Relaxed structures from a DFT study of gaseous NbCl4(OtBu); name: (tert-butoxo)tetrachloroniobium

They can include metastable forms and fragments. An ion may have rearranged or come apart. Learned potentials proposed many of the starting structures.

The neutral form of NbCl4(OtBu) (4 C, 4 Cl, 9 H, 1 Nb and 1 O atoms, singlet), relaxed in ωB97X-D3(BJ):
19
pbc="F F F"
Nb 2.398 0.011 0.611
Cl 2.708 0.296 2.868
Cl 3.714 -0.661 -1.146
Cl 2.049 -2.257 1.065
Cl 3.208 2.166 0.305
C -0.711 -0.972 -1.293
C -0.689 0.084 -0.195
C -1.332 -0.404 1.098
C -1.244 1.425 -0.657
O 0.721 0.322 0.114
H -0.235 -1.9 -0.946
H -0.181 -0.611 -2.187
H -1.753 -1.193 -1.57
H -1.238 0.357 1.887
H -0.853 -1.334 1.44
H -2.401 -0.601 0.926
H -1.145 2.179 0.137
H -2.31 1.315 -0.907
H -0.708 1.779 -1.55

The cation of NbCl4(OtBu) (4 C, 4 Cl, 9 H, 1 Nb and 1 O atoms, charge +1, doublet), relaxed in ωB97X-D3(BJ):
19
pbc="F F F"
Nb 2.221 1.021 0.386
Cl 3.351 -0.546 1.504
Cl 2.504 2.859 -1.169
Cl 3.617 0.634 -1.558
Cl 1.784 2.493 2.007
C -0.754 -0.995 -1.439
C -0.696 -0.338 -0.072
C -0.715 -1.323 1.083
C -1.662 0.82 0.094
O 0.685 0.302 -0.01
H 0.018 -1.772 -1.54
H -0.64 -0.254 -2.243
H -1.739 -1.474 -1.552
H -0.593 -0.808 2.048
H 0.07 -2.085 0.969
H -1.689 -1.834 1.09
H -1.517 1.325 1.06
H -2.689 0.425 0.067
H -1.554 1.549 -0.723

The anion of NbCl4(OtBu) (4 C, 4 Cl, 9 H, 1 Nb and 1 O atoms, charge -1, doublet), relaxed in ωB97X-D3(BJ):
19
pbc="F F F"
Nb 2.367 -0.014 0.61
Cl 2.39 -0.059 2.966
Cl 4.278 -0.398 -0.718
Cl 1.975 -2.423 0.665
Cl 2.953 2.336 0.709
C -0.914 -1.047 -1.278
C -0.639 0.085 -0.289
C -1.113 -0.282 1.119
C -1.253 1.406 -0.756
O 0.774 0.283 -0.249
H -0.391 -1.959 -0.953
H -0.546 -0.773 -2.28
H -1.995 -1.25 -1.34
H -0.851 0.519 1.828
H -0.624 -1.209 1.452
H -2.205 -0.425 1.133
H -0.989 2.214 -0.056
H -2.351 1.323 -0.811
H -0.866 1.673 -1.751

The neutral form of NbCl3(OtBu) (4 C, 3 Cl, 9 H, 1 Nb and 1 O atoms, doublet), relaxed in ωB97X-D3(BJ):
18
pbc="F F F"
Nb 1.164 1.942 -1.215
Cl 1.086 0.784 -3.201
Cl 0.81 4.171 -1.581
Cl 3.327 1.609 -0.51
C -0.822 -0.097 1.785
C -0.364 -0.291 0.343
C 0.874 -1.181 0.258
C -1.489 -0.8 -0.553
O -0.013 1.032 -0.153
H -1.679 0.592 1.827
H -1.126 -1.062 2.217
H -0.006 0.318 2.396
H 1.697 -0.762 0.857
H 0.642 -2.186 0.642
H 1.211 -1.282 -0.785
H -1.809 -1.8 -0.224
H -2.354 -0.122 -0.506
H -1.148 -0.867 -1.597

The cation of NbCl3(OtBu) (4 C, 3 Cl, 9 H, 1 Nb and 1 O atoms, charge +1, singlet), relaxed in ωB97X-D3(BJ):
18
pbc="F F F"
Nb 2.043 1.678 -0.293
Cl 1.696 2.913 -2.1
Cl 2.195 2.948 1.516
Cl 3.86 0.432 -0.531
C -1.125 0.005 1.386
C -0.473 -0.375 0.068
C 0.183 -1.745 0.087
C -1.36 -0.141 -1.141
O 0.676 0.604 -0.095
H -1.514 1.033 1.356
H -1.972 -0.675 1.565
H -0.422 -0.099 2.224
H 0.88 -1.842 0.933
H -0.601 -2.507 0.201
H 0.717 -1.944 -0.854
H -2.219 -0.825 -1.083
H -1.744 0.89 -1.16
H -0.821 -0.35 -2.077

The anion of NbCl3(OtBu) (4 C, 3 Cl, 9 H, 1 Nb and 1 O atoms, charge -1, triplet), relaxed in ωB97X-D3(BJ):
18
pbc="F F F"
Nb 1.258 1.723 -1.243
Cl 1.112 0.566 -3.348
Cl 0.82 4.025 -1.735
Cl 3.501 1.588 -0.387
C -0.849 -0.179 1.837
C -0.399 -0.196 0.372
C 0.872 -1.046 0.215
C -1.513 -0.739 -0.531
O -0.132 1.145 -0.01
H -1.738 0.461 1.947
H -1.095 -1.194 2.193
H -0.048 0.234 2.471
H 1.689 -0.637 0.829
H 0.694 -2.092 0.514
H 1.204 -1.059 -0.839
H -1.778 -1.776 -0.264
H -2.411 -0.108 -0.437
H -1.185 -0.717 -1.583
